{"formula": "S substituting for Ni at the Σ3 (112)[1-10] symmetric tilt grain boundary in CsCl-type NiAl", "case": "most stable site, one solute atom per 0.80 nm²", "xc": "DFT-r2SCAN", "shortest S-Ni distance from the solute [Å]": 2.11, "shortest S-Al distance from the solute [Å]": 2.29, "Bader charge of the S solute [e]": -1.59, "Voronoi volume of the S solute [Å³]": 12.8}
{"formula": "Ni-site S at the coincidence interface of NiAl(110) on O-terminated α-quartz SiO₂(0001)", "case": "most favorable segregation site, 1 solute per 1.74 nm², supercell with 15:8 surface cells, rotation angle 30°, in-plane strains in SiO₂ of 2.9% and 0.8%", "xc": "DFT-r2SCAN", "remark": "an idealized interface, with no sites tried inside the SiO2; the partner has distorted", "shortest S-Ni distance from the solute [Å]": 2.14, "shortest S-Al distance from the solute [Å]": 2.37, "Bader charge of the S solute [e]": -1.30, "Voronoi volume of the S solute [Å³]": 18.0}